Simulation summary

Y3Se2 [R-3c], (11-20) surface, 13.7 Å film by HSEsol -> calculated bandgap 0.0 eV
tin mercury sulfide (SnHgS2) [R-3m], (11-20) surface plane, 5.4-Å-thick slab by HSE06 -> calculated bandgap 1.5 eV
Al3BGaInP6 [Cm] by PBEsol -> calculated bandgap 0.7 eV
HfSSe [C2/c], two-dimensional crystal, 1L by HSE06+D3 -> calculated bandgap 1.6 eV
Nb-W-Pd compound Nb6WPd [I4/mmm], (100) surface plane, 4.6-Å-thick slab by HSE12 -> calculated bandgap 0.0 eV
magnesium cadmium telluride (MgCdTe2) [C2/m] by BLYP -> calculated bandgap 0.0 eV
Br3CdH3Se [P1] by HSE06+D3(BJ) -> calculated bandgap 3.7 eV
Nb2Ir2In [P4/mbm] by rev-vdW-DF2 -> calculated bandgap 0.0 eV
Ir2Si [Pnma], (001) surface, 7.6 Å film by r²SCAN -> calculated bandgap 0.0 eV
lithium copper silver chloride (LiCuAg2Cl4) [I-42m] by HSE06 -> calculated bandgap 2.7 eV
Cd2Zn4SSe5 [Cm] by revPBE0 -> calculated bandgap 2.8 eV
niobium carbide (Nb5C2) [C2/c], (110) surface plane, 10.0-Å-thick slab by TASK -> calculated bandgap 0.0 eV